DFT results

1. glassy Na2Si2O5, one Ar atom: rev-vdW-DF2 on r2SCAN+rVV10 geometries (remark: not checked against measurements; a learned potential made the glass) solution energy E_sol at the lowest-energy site (gas-phase reference, negative = bound, median over 5 simulation cells) 0.20 eV